DFT results

compound	system	theory	remark	0 K dissociation energy [eV]
the gas-phase dissociation TaCl4(NHMe)⁻ → TaCl4 + NHMe⁻	-	ωB97M-V//ωB97X-D3(BJ)	not checked against measurements	5.25
gas-phase dissociation Mo(iPrCp)2⁻ → Mo(iPrCp) + iPrCp⁻	-	ωB97M-V//ωB97X-D3(BJ)	not checked against measurements	4.39
gas-phase dissociation TeH(iPr)⁺ → Te(iPr) + H⁺	-	ωB97M-V//ωB97X-D3(BJ)	not checked against measurements; a structure keeps a stray imaginary mode	8.06
the gas-phase dissociation MoO(OH)⁺ → MoO⁺ + OH	-	ωB97M-V//ωB97X-D3(BJ)	not checked against measurements; a ground state's spin is unsure	4.63
gas-phase dissociation ZnH(OEt)⁺ → Zn(OEt)⁺ + H	-	ωB97M-V//ωB97X-D3(BJ)	not checked against measurements	2.55
gas-phase dissociation WCp(CO)2(NO)⁺ → WCp(CO)(NO)⁺ + CO	-	ωB97M-V//ωB97X-D3(BJ)	not checked against measurements; far from the other functionals	2.03
Ti⁺ + O dissociation channel of isolated TiO⁺	-	ωB97M-V//ωB97X-D3(BJ)	not checked against measurements; unsure, as CCSD(T) disagrees	6.33
CF$_3$ elimination from gaseous In(CF$_3$)$_2$⁺ yielding In(CF$_3$)⁺	-	ωB97M-V//ωB97X-D3(BJ)	not checked against measurements	1.39
WF$_4$Cl + Cl⁺ dissociation channel of isolated WF$_4$Cl$_2$⁺	-	ωB97M-V//ωB97X-D3(BJ)	not checked against measurements	4.56
reaction SiFClI2⁺(g) → SiFI2(g) + Cl⁺(g)	-	ωB97M-V//ωB97X-D3(BJ)	not checked against measurements	7.97
gas-phase dissociation RuMe2⁻ → RuMe + CH3⁻	-	ωB97M-V//ωB97X-D3(BJ)	not checked against measurements; a ground state's spin is unsure	3.29
gas-phase dissociation Mo(CO)4(PMe3)⁺ → Mo(CO)4 + PMe3⁺	-	ωB97M-V//ωB97X-D3(BJ)	not checked against measurements; far from the other functionals	2.63
gas-phase dissociation BMe3(OH2)⁺ → BMe3⁺ + H2O	-	ωB97M-V//ωB97X-D3(BJ)	not checked against measurements	1.18
YCl$_2$⁻ formation by gas-phase elimination of atomic Br from YCl$_2$Br⁻	-	ωB97M-V//ωB97X-D3(BJ)	not checked against measurements	4.53
unimolecular decomposition AsOBr$_3$⁻ → Br⁻ + AsOBr$_2$ in vacuum	-	ωB97M-V//ωB97X-D3(BJ)	not checked against measurements	2.02
unimolecular decomposition RuH(CO)$_2$⁻ → H⁻ + Ru(CO)$_2$ in vacuum	-	ωB97M-V//ωB97X-D3(BJ)	not checked against measurements; unsure, as CCSD(T) disagrees	3.57
gas-phase dissociation Zr(MeCp)Me⁺ → ZrMe⁺ + MeCp	-	ωB97M-V//ωB97X-D3(BJ)	not checked against measurements	5.03
gas-phase dissociation ZrCl3(SMe)⁺ → ZrCl2(SMe) + Cl⁺	-	ωB97M-V//ωB97X-D3(BJ)	not checked against measurements	8.75
gas-phase cleavage of the parent ion GaOCl⁺ into the fragment ion GaO⁺ and atomic Cl	-	ωB97M-V//ωB97X-D3(BJ)	not checked against measurements; unsure, as CCSD(T) disagrees	3.42
gas-phase dissociation Rh(MeCp)(C4H6)⁺ → Rh(MeCp) + 1,3-C4H6⁺	ligand: butadiene	ωB97M-V//ωB97X-D3(BJ)	not checked against measurements	5.22
the gas-phase dissociation WEtCl5⁺ (rearranged) → WCl5⁺ + C2H5	-	ωB97M-V//ωB97X-D3(BJ)	not checked against measurements	2.50
breakup of free MgCl(NH$_2$)⁺ into the NH$_2$⁺ fragment ion and its neutral partner MgCl	-	ωB97M-V//ωB97X-D3(BJ)	not checked against measurements	5.75
the gas-phase dissociation NbF5(NH3)⁺ (in loosely held pieces) → NbF4(NH3)⁺ + F	-	ωB97M-V//ωB97X-D3(BJ)	not checked against measurements	2.03
the gas-phase dissociation Ir(EtCp)(C2H4)⁺ → Ir(C2H4)⁺ + EtCp	-	ωB97M-V//ωB97X-D3(BJ)	not checked against measurements	4.73
gas-phase dissociation TiF3(NMe2)⁻ → TiF3 + NMe2⁻	-	ωB97M-V//ωB97X-D3(BJ)	not checked against measurements	3.79
gas-phase dissociation Sb(NMe2)⁻ → Sb⁻ + NMe2	-	ωB97M-V//ωB97X-D3(BJ)	not checked against measurements	1.87
gas-phase reaction AlCl2(NC4H8)⁻ → AlCl2⁻ + NC4H8	ligand: pyrrolidino	ωB97M-V//ωB97X-D3(BJ)	not checked against measurements	2.18
gas-phase NH$_2$ elimination from TiF$_3$(NH$_2$)⁻ yielding TiF$_3$⁻	-	ωB97M-V//ωB97X-D3(BJ)	not checked against measurements	3.64
the gas-phase dissociation Al(CH2tBu)Cl2⁻ → Al(CH2tBu)Cl⁻ + Cl	-	ωB97M-V//ωB97X-D3(BJ)	not checked against measurements	4.26
Sb(CF$_3$)Cl⁻ formation by gas-phase elimination of atomic Cl from Sb(CF$_3$)Cl$_2$⁻	-	ωB97M-V//ωB97X-D3(BJ)	not checked against measurements	3.15
the gas-phase dissociation WHCl2⁺ → WCl2⁺ + H	-	ωB97M-V//ωB97X-D3(BJ)	not checked against measurements	2.87
gas-phase dissociation TiCp⁺ → Ti⁺ + Cp	-	ωB97M-V//ωB97X-D3(BJ)	not checked against measurements; unsure, as CCSD(T) disagrees	4.57